DFT results

According to transition-state theory on rev-vdW-DF2//r²SCAN+rVV10, the etch step (*O)2GeF2 + HF(g) + H2O(g) → (*O)GeF3 + *OH + H2O(g) (HF breaking the Ge-O back bond, with H2O as the proton's relay; once the site has reacted with 1 HF; Ge in place of the reacting Si atom) on hydroxylated α-cristobalite SiO2(101) (4.9 OH/nm², single silanols) (1.63 nm² supercell) (remark: r2SCAN+rVV10 missed its lab check on barriers; the products lie above the transition state; the saddle may be that of another motion) has a log10 k (k in s⁻¹, reaction from the adsorbed state, 25 °C) of -3.3, a log10 k (k in s⁻¹, reaction from the adsorbed state, 250 °C) of 3.6 and a log10 k (k in s⁻¹, reaction from the adsorbed state, 600 °C) of 7.4.